DFT results

WPt6Zn (P4/mmm), neutral He interstitial, 32-atom cell, from the pure elements | PBEsol | formation energy E_f 4.45 eV
Cd8Te3Se4S (P3m1) | r2SCAN | electron band mass 0.10 m₀
Ru₄Al₃B₂ (P4/mmm), neutral carbon interstitial, 36-atom supercell, elemental reference states | PBEsol | formation energy E_f 2.78 eV
RbPdF6 (R-3m), (11-20) surface, 3.9 Å film | vdW-DF3-opt1 (remark: doubtful: it includes the strain energy of another functional's geometry) | surface energy γ 0.20 J m⁻²
NbS₂ (R3m), two-dimensional (2D) nanosheet, N = 4 layers | rVV10 | cleavage energy E_cl 0.58 J m⁻²
VPd₄Ni₃Ge₄ (Amm2) | PBEsol | unit-cell parameter a 3.490 angstrom | unit-cell edge length b 7.359 angstrom | lattice parameter c 12.81 angstrom
SrZnSn (P6₃/mmc) | PBEsol | density of states within about 0.4 eV of the Fermi energy 0.284 states/eV per atom
HfTi4C2N3 (R3m), neutral Ti vacancy (site 4 of 4), 40-atom cell | HSEsol | density of states within about 0.4 eV of the Fermi energy 0.215 states/eV per atom
La₅Pb₃S (P6₃/mcm), neutral nitrogen interstitial, 36 atoms/cell | PBEsol | density of states within about 0.4 eV of the Fermi energy 0.698 states/eV per atom
Hf₃ZrSSe₇ (P3m1), selenium-site antimony (site 7 of 7), site fraction 1/21 | PET-OMat-S+D3(BJ) (machine-learned potential) | substitution energy 2.54 eV
Ni₄Au₃ (I4/mmm), (001) face, 12.1 Å thin film | r2SCAN | work function φ 4.96 eV
Bi₄STe₅ (P1), bismuth-site tin (site 4 of 4), site fraction 1/12 | rVV10 (remark: doubtful) | substitution energy 0.07 eV
Mg₂Y₂Pd₈SnPb₃ (Cm) | PBEsol | enthalpy of formation -0.63 eV atom⁻¹
Cs2NbBr2I4 (I4/mmm), neutral Cs vacancy, 36-atom cell | HSE06 | density of states within about 0.4 eV of the Fermi energy 0.358 states/eV per atom
Pt₂Cu₃Al₂ (R3m), (112̄0) face, 6.9 Å thin film | r2SCAN | surface energy γ 1.58 J m⁻²
Mo₃Ag (Cmmm), neutral silver vacancy defect, 36 atoms/cell | r2SCAN | density of states within about 0.4 eV of the Fermi energy 0.669 states/eV per atom
B2 AgCd, (110) face, 9.4 Å thin film | PBEsol (remark: doubtful) | density of states within about 0.2 eV of the Fermi energy 0.320 states/eV per atom
Mn₂FeGe (P4/mmm) | PBEsol | unit-cell parameter a 3.626 angstrom | lattice parameter c 3.538 angstrom
wurtz-kesterite Ag₂ZnSiS₄, sulfur-site chlorine (site 2 of 4), site fraction 1/16 | r2SCAN (remark: doubtful: the result may have an error that comes from the set-up or the analysis) | mean dopant-site bond length (CN = 4) 2.900 angstrom
CaIrGaAl (R3m) | mTASK | density of states within about 0.4 eV of the Fermi energy 0.325 states/eV per atom
Ti₆Co₇ (R3̄m) | PBEsol | enthalpy of formation -0.35 eV atom⁻¹
AcLaS₄ (Cm), (010) face, 5.2 Å thin film | v2-sregTM | ionisation energy 5.14 eV
Ga₄NP₂As (P3m1), (112̄0) face, 5.6 Å thin film | PET-OMat-S (machine-learned potential) | surface energy γ 0.46 J m⁻²
Hf₂Co₂Zn (Immm), (100) face, 8.0 Å thin film | LDA (remark: doubtful: it includes the strain energy of another functional's geometry) | surface energy γ 2.29 J m⁻²